Simulation summary

crystal & system & functional & remark & result \\
\hline
an As vacancy with added 2 F near the interface of Al2O3 on Ga-terminated GaAs(001) & 1.7 Å into the GaAs from interface 1, the upper cation-terminated (001) face of GaAs against Al2O3 & HSE06 & one site in one model; a metastable level; this method missed its lab check & transition level above valence band of GaAs (+1/0) 0.95 eV; transition level above valence band of GaAs (0/-1) 0.67 eV \\
interstitial H near the interface of GeO2 on Ge(111) & 5.8 Å into the amorphous GeO2 from interface 1, bonded to 1 O at charge +1, bonded to 1 O at charge -1, Fermi level at the VBM of Ge, against H2 molecules & HSE06 & one site in one model; the H stays a proton, with its electrons on the stack's own atoms; not checked against measurements & formation energy (charge 0) 1.14 eV \\